Calculated properties

orthorhombic PbSrRu2O6 (Amm2) | SCAN | density of states within about 0.2 eV of the Fermi energy: 0.507 states/eV per atom
MgTe (Fm-3m), started as rocksalt | PBE+D3(BJ) | polycrystalline shear modulus in the Voigt-Reuss-Hill approximation: 35.98 GPa | Hill-averaged Young's modulus: 86.34 GPa | elastic tensor component C11: 105.2 GPa | elastic tensor component C12: 19.35 GPa | elastic tensor component C44: 31.98 GPa